α-Al2O3 [R-3c], Hf-for-Al substitution paired with a Ca-for-Al substitution (HfAl–CaAl), charge +2, spin 1, about C1 symmetry, nucleus: O with 4 Al at 1.88 to 2.16 Å and 1 O at 2.13 Å, 7.15 Å from the atom with the most spin by hybrid DFT (HSE06) → ¹⁷O principal hyperfine coupling constant (smallest in magnitude) 9.96 MHz, principal component of A(¹⁷O) with the second-largest magnitude 10.1 MHz, principal component of A(¹⁷O) with the largest absolute value -108 MHz, core contribution to the ¹⁷O Fermi contact term 33.1 MHz
Si3N4 on the polar faces of GaN, Si atom (bonded to 4 N at 1.70 to 1.78 Å; 3.4 Å from the defect's centre; 3.2 Å into the amorphous Si3N4 from the interface at the N face (000-1) of GaN) at an N vacancy (charge +1; 4.0 Å into the amorphous Si3N4 from the interface at the N face (000-1) of GaN) in a stack by PBEsol ΔSCF on HSE06 geometries (remark: atoms' shifts narrowly missed their lab check; one small model of the interface; the frozen core made Si's shifts 12% too large in test molecules) → Si 2p CLS vs. the same atom with the defect absent 0.94 eV, Si 2p core-level shift in the initial-state approximation, with respect to the same atom in the absence of the defect 1.05 eV, contribution of final-state screening to the silicon 2p XPS shift compared with the same atom without the defect -0.11 eV